First-principles data

| formula | space group | case | method | result |
|---|---|---|---|---|
| RbMgSb | P4/nmm | (100) surface, 7.3 Å film | LDA | electron affinity 3.2 eV |
| rhombohedral Cs₄SSe | R3̄m | N-on-S substitution, 1 in 4 | PBEsol | M_tot per cell 1 Bohr magnetons; max. atomic spin moment m_s 0.937 Bohr magnetons |